Computed values

## TiAlN2 in I41/amd, Ir on Al's site, an ordered alloy
DFT (r2SCAN) results
QTAIM atomic charge q(Ir): 0.99 e
μ(Ir): 0 μ_B
relaxation volume: 4.1 Å3
shortest Ir-N interatomic distance: 2.09 Å

## clean Ir(111) surface, surface Ir atom (bonded to 9 Ir, and to Ta of the adsorbate; 0.1 Å above the adsorbate-free surface's top heavy atom) beside intact adsorbed TaF5, adsorbed at an areal density of 0.98/nm²
r²SCAN on r²SCAN+rVV10 geometries results
ground-state QTAIM charge of Ir: -0.42 e
Bader charge of Ir with the core hole (hole charge included): -0.54 e